With r2SCAN molecular dynamics, we obtain for the recoil ejection of In from the surface of bare In0.5Ga0.5As(110) (kick 50° from the outward normal at a random open azimuth to the In atom, which has 3 In-As bonds to the surface and lies 0.71 Å below the highest atom, 1.46 nm² cell at 0 K, one trajectory after a recoil of 9.646 eV) (remark: may be off, as the trajectory didn't conserve energy well) a maximum attractive force on the departing In atom of 1.49 eV/Å, an In height change z − z_0 at the peak restoring force of 0.71 angstrom, an exit angle relative to the surface normal as the indium breaks free of 67 °, an in-plane kinetic energy of In on leaving the surface of 3.91 eV, a kinetic energy of the substrate when In clears the surface of 0.71 eV and a maximum substrate atom displacement at the moment of In escape of 0.99 angstrom.